Calculated properties

At the PBEsol+D3(BJ) level, Mg₃Zn₂Sn (P4/mmm) shows a density of states within about 0.2 eV of the Fermi level of 0.379 states/eV per atom.

At the HSE06 level, a neutral Ge_{C} center in Ge₅Si₂C (Pm) (32-atom supercell, referenced to the pure elements) (remark: doubtful: it includes the strain energy of another functional's geometry) shows a defect formation energy of -2.57 eV.

At the r2SCAN level, an In_{Sn} center in RhSn₂ (I4/mcm) (1 out of 16) shows a substitution energy of -0.14 eV.

At the PBEsol level, the Tl₃Cd₂I₇ (010) surface (Pbam) (7.4 Å slab) shows a surface energy of 0.12 J/m².

At the PBEsol0 level, Cd5HgSSe5 (R3) shows a theoretical widest gap near the Fermi level of 1.890 eV and a theoretical gap between filled and empty levels of 1.890 eV.

According to r2SCAN+D4, the (100) surface of LaInO (P4/nmm) (6.1 Å film) has a work function of 2.81 eV.

At the PET-OMAD-S (machine-learned potential) level, a neutral Nᵢ center in Zr₄AlAs (P4/mcc) (24-atom supercell, referenced to the pure elements) shows a defect formation energy of -2.29 eV.

At the HSE06 level, the MnFe₂Co₃ (010) surface (Cmmm) (4.0 Å slab) (remark: doubtful: it includes the strain energy of another functional's geometry) shows a surface energy of 2.04 J/m².

At the PET-OMAD-S (machine-learned potential) level, In5GaAl2N4P4 (Pm) shows a volume of 18.3 Å³ per atom.

According to r2SCAN, a Ge_{Ni} center in L12 MnNi₃ (Pm3̄m) (1 out of 24) has a lattice constant a of 3.559 Å, a mean distance from the doped site to its 12 nearest neighbours of 2.542 Å and a change in volume per atom of 0.956 %.

At the PBEsol level, SrMgZn₂Ge₂ (P3̄m1) shows a lowest optical phonon at the zone centre (negative if imaginary) of 39.53 cm⁻¹.

According to PET-MAD-S 1.6 (machine-learned potential), BaMgBiF (P4/nmm) (remark: without LO-TO splitting) has a top optical phonon of 272 cm⁻¹.

At the LDA level, In₃Se₄ (Fd3̄m) shows a volume of 26.7 Å³ per atom.

According to HSE06, K4V2O7 (C2/m) has a theoretical widest gap near the Fermi level of 5.202 eV and a theoretical gap between filled and empty levels of 5.202 eV.

According to PBEsol, Mg₃PtGa₃Ge₂ (P6̄2m) has a density of states within about 0.2 eV of the Fermi level of 0.172 states/eV per atom.

According to PBEsol+D3, a neutral Cd vacancy (next to 2 S and 2 Se) in Cd3Zn3S4Se2 (P1) (36-atom cell, from the pure elements) (remark: doubtful: it includes the strain energy of another functional's geometry) has a defect formation energy of 3.82 eV.

At the PBEsol level, LuScTa2O8 (P2) shows a bulk modulus of 161 GPa.

At the revTPSS level, the RuAsSe (100) surface (P2₁/c) (11.2 Å slab) shows an electron affinity of 4.73 eV.

According to r2SCAN, an Al_{Ga} center in CrGaSe₃ (P1̄) (1 out of 6) has a net spin moment of the cell of 18 μB and a largest spin moment on one atom of 3.050 μB.

At the r2SCAN level, a neutral Ni_{Ir} center in IrRh₂NiAl₄ (R3̄m) (32-atom simulation cell) shows a mean outward shift of the defect site's first shell of neighbours of -0.031 Å and a largest shift of a host atom of 0.031 Å.

According to r2SCAN+D3(BJ), Zr2VTe6 (C2/m) has a mean spacing of the layers of 6.647 Å.

According to r2SCAN, CaIrGaAl (R3m) has a volume of 20.9 Å³ per atom.

At the rVV10 level, an Ag_{Mg} center (4-fold site) in beta′-Mg₉Si₅ (1 out of 18) shows a density of states within about 0.4 eV of the Fermi level of 0.221 states/eV per atom.

At the r2SCAN+rVV10 level, Mo₂WPt₆Cu₃ (Cmmm) shows a density of states within about 0.4 eV of the Fermi level of 0.524 states/eV per atom.